Formula & Symmetry & Case & Theory & Remark & Result \\
\hline
In$_2$La$_4$O & #139 & (100) face, 12.2 Å film & HSE06 & doubtful: it includes the strain energy of another functional's geometry & surface energy γ 0.89 J/m^2 \\
ZrCs$_2$Cl$_4$Br$_2$ & #12 & - & LDA & doubtful & hole eff. mass (directional harmonic avg.) 3.087 m₀ \\
WTaSSe$_3$ & #164 & neutral missing S atom, 36-atom cell, from the pure elements & MS-PBEl & doubtful: it includes the strain energy of another functional's geometry & E$_{form}$ 3.45 eV \\
Ba2SiS4 & P21/m & neutral Ba vacancy (11-fold site), 28-atom cell, from the pure elements & MACE-MPA-0 (machine-learned potential) & - & E$_{form}$ 5.93 eV \\
Mg4Sn3 & Immm & (110) surface, 7.9 Å film & r²SCAN & - & surface energy γ 0.46 J/m^2 \\
BiAu$_2$Y$_2$ & #127 & (101) face, 10.3 Å film & PBEsol & - & near-Fermi-level density of states (DOS, window half-width ≈ 0.2 eV) 0.604 states/eV per atom \\
Y2ScGe2 & P4/mbm & - & PET-OMAD-S (machine-learned potential) & - & mean atomic volume 22.2 Å3/atom \\
HgZnSe2 & Cm & (010) surface, 4.1 Å film & HISS & - & valence band maximum below the vacuum level 6.37 eV \\
In$_3$Sc$_2$YTe$_6$ & #12 & - & PET-OMAD-S (machine-learned potential) & - & mean atomic volume 30.1 Å3/atom \\
La2CuZn4Ga3 & C222 & Ag substituting for Zn (site 3 of 3), 1 in 12 & r²SCAN & - & near-Fermi-level density of states (DOS, window half-width ≈ 0.4 eV) 0.420 states/eV per atom \\
SnInCo$_2$La$_{10}$ & #139 & - & SevenNet-l3i5 (machine-learned potential) & - & mean atomic volume 30.2 Å3/atom \\
V15Co & Cmmm & neutral V vacancy (site 3 of 7), 32-atom cell, Co-rich & r²SCAN & - & E$_{form}$ 2.17 eV \\